DFT results

Y3Pd2Al7 (space group R-3m), Cd substituting for Pd, 1 in 8 | hybrid DFT (HSE06) | density of states within about 0.4 eV of the Fermi level: 0.377 states/eV per atom
TaWMo2C4 (space group P3m1), N-on-C substitution (NC) (next to 3 Ta and 3 W), 1 out of 16 | r2SCAN+rVV10 | density of states within about 0.4 eV of the Fermi level: 0.292 states/eV per atom
AgCd2GaO4 (space group I-42m), N-on-O substitution (NO), 1 out of 16 | WC | density of states within about 0.4 eV of the Fermi level: 0.267 states/eV per atom
V2Au (space group Fmmm) | optB88-vdW | density of states within about 0.4 eV of the Fermi level: 0.896 states/eV per atom
Ge2BiSbTe6 (space group Cm) | DFT (LDA) | density of states within about 0.4 eV of the Fermi level: 0.366 states/eV per atom
Sr2Au6Ge3 (space group P31m), In substituting for Au (3-fold site), 1 in 18 | r2SCAN+SOC | density of states within about 0.4 eV of the Fermi level: 0.360 states/eV per atom
ScNbCo4 (space group F-43m), neutral O at an interstitial site (O_i), 24-atom supercell | SG4 | density of states within about 0.4 eV of the Fermi level: 1.234 states/eV per atom
Cu2CdAlTe4 (space group Fmm2) | BLYP | density of states within about 0.4 eV of the Fermi level: 0.507 states/eV per atom
Nb3N (space group Pnma) | hybrid DFT (HSE06) | density of states within about 0.4 eV of the Fermi level: 0.340 states/eV per atom
CaMgCu (space group Pbcm), neutral Ar at an interstitial site (Ar_i), 24-atom supercell | MS-PBEl | density of states within about 0.4 eV of the Fermi level: 0.488 states/eV per atom
Pb2SnHgTe4 (space group P2/m) | v2-sregTM | density of states within about 0.4 eV of the Fermi level: 0.281 states/eV per atom
AlB2-type ScB2, Se-on-B substitution (SeB), 1 out of 16 | DFT-PBEsol | density of states within about 0.4 eV of the Fermi level: 0.258 states/eV per atom
MgSc4Zr (space group P4/mmm), Lu-on-Sc substitution (LuSc) (next to 8 Sc and 4 Zr), 1 out of 16 | hybrid DFT (HSE06) | density of states within about 0.4 eV of the Fermi level: 1.033 states/eV per atom
Cr4AuGeC2 (space group P-6m2) | DFT (r2SCAN) (remark: doubtful: a missing or small moment may come from starting with too little spin, or none) | density of states within about 0.4 eV of the Fermi level: 0.934 states/eV per atom
MoCo2Al (space group P4/mmm), neutral Mo vacancy, 32-atom cell | DFT-PBEsol | density of states within about 0.4 eV of the Fermi level: 0.730 states/eV per atom
NiAl3 (space group Pnma), Pb substituting for Al (3-fold site), 1 in 24 | r2SCAN+SOC | density of states within about 0.4 eV of the Fermi level: 0.268 states/eV per atom
Hf4Ti2PdSb (space group Pm) | r2SCAN-L | density of states within about 0.4 eV of the Fermi level: 1.039 states/eV per atom | energy of mixing from Ti6PdSb and Hf6PdSb in the Pm-3 structure: 16.65 meV/atom
4Hb-TaS2 (space group P63/mmc), I-on-S substitution (IS) (site 1 of 2), 1 out of 24 | r2SCAN+D3(BJ)-ATM | density of states within about 0.4 eV of the Fermi level: 0.532 states/eV per atom
Ca5Sn3H (space group Fmmm), Sr-on-Ca substitution (SrCa) (4-fold site), 1 out of 20 | hybrid DFT (HSE06) | density of states within about 0.4 eV of the Fermi level: 0.398 states/eV per atom
Hf4MoC3N2 (space group R-3m), O substituting for N, 1 in 6 | MS-PBEl | density of states within about 0.4 eV of the Fermi level: 0.255 states/eV per atom
Ta3Nb2C2N3 (space group P3m1), Hf substituting for Ta (site 1 of 3), 1 in 12 | SOGGA11 | density of states within about 0.4 eV of the Fermi level: 0.462 states/eV per atom
Pt5Cu4 (space group P1), Au substituting for Cu (site 1 of 4), 1 in 16 | DFT (r2SCAN) | density of states within about 0.4 eV of the Fermi level: 0.773 states/eV per atom
NbAl2Co (space group Fmmm) | DFT-PBEsol | density of states within about 0.4 eV of the Fermi level: 1.088 states/eV per atom | spin polarisation near the Fermi level: -9.83 % | largest spin moment on one atom: 0.530 μB | energy of mixing from NbAl3 and NbCo3 in the I4/mmm structure: 209.7 meV/atom
ζ-Ti4N3, O-on-N substitution (ON) (site 2 of 2), 1 out of 12 | DFT-PBEsol (remark: doubtful: the average over energy may be far from the value at the Fermi level itself, and can even change the other way) | density of states within about 0.4 eV of the Fermi level: 0.487 states/eV per atom